## PdYAs (P63mc, hexagonal)
GGA-PBEsol results
remark: without LO-TO splitting
top zone-centre optical mode: 220 1/cm

## IrNi5 (C2/m)
GGA-PBEsol results
remark: without LO-TO splitting
top zone-centre optical mode: 282 1/cm

## AlCuNiZr (F-43m, cubic)
PET-OMat-S (machine-learned potential) results
remark: without LO-TO splitting
top zone-centre optical mode: 268 1/cm

## Ni2RuW (I-4m2, tetragonal)
PET-OMat-S (machine-learned potential) results
remark: without LO-TO splitting
top zone-centre optical mode: 236 1/cm

## ordered Ba0.5Ca0.5Au (P4/mmm, tetragonal)
MACE-MPA-0 (machine-learned potential) results
remark: without LO-TO splitting
top zone-centre optical mode: 147 1/cm

## Pt4Sc5Mg (P4/mmm, tetragonal)
PET-MAD-S 1.6 (machine-learned potential) results
remark: without LO-TO splitting
top zone-centre optical mode: 285 1/cm

## AlCd2AgS4 (I-42m, tetragonal)
GGA-PBEsol results
remark: without LO-TO splitting
top zone-centre optical mode: 422 1/cm

## SnPd5Se2 (I4/mmm, tetragonal)
rVV10 results
remark: without LO-TO splitting
top zone-centre optical mode: 205 1/cm

## Ga3V (I4/mmm, tetragonal)
GGA-PBEsol results
remark: without LO-TO splitting
top zone-centre optical mode: 260 1/cm

## PbBaCl4 (P4/mmm, tetragonal)
GGA-PBEsol results
remark: without LO-TO splitting
top zone-centre optical mode: 202 1/cm

## HgLiKF6 (P312, trigonal)
vdW-DF-cx results
remark: without LO-TO splitting
top zone-centre optical mode: 415 1/cm

## Hf2Zr2NbN5 (I4mm)
GGA-PBEsol results
remark: without LO-TO splitting
top zone-centre optical mode: 600 1/cm